DFT results

[DFT (PBE)] Ni₃In₂Bi₂ (C2/m, no. 12), (010) surface plane, film 10.4 angstroms in thickness: density of states within about 0.2 eV of the Fermi energy = 0.576 states/eV per atom
[DFT (PBEsol)] MnP-type CrP (Pnma), (001) surface, 8.8 Å film (remark: doubtful): density of states within about 0.2 eV of the Fermi energy = 1.108 states/eV per atom
[revPBE] CeS (cerium monosulfide) (Fm-3m, no. 225), (110) surface plane, film 9.9 angstroms in thickness: density of states within about 0.2 eV of the Fermi energy = 3.025 states/eV per atom
[DFT (PBEsol)] Ti₂CN (Pmmn, no. 59), (100) surface plane, film 7.5 angstroms in thickness: density of states within about 0.2 eV of the Fermi energy = 0.346 states/eV per atom